[r2SCAN meta-GGA] Co24Zn7GaN6 (space group R-3m) (remark: the magnetic order is undecided): magnetization M = 0.77 μB/atom
[r2SCAN meta-GGA] KSc4B6O2 (space group P-3m1): shear modulus G = 109 GPa, tensile modulus = 266 GPa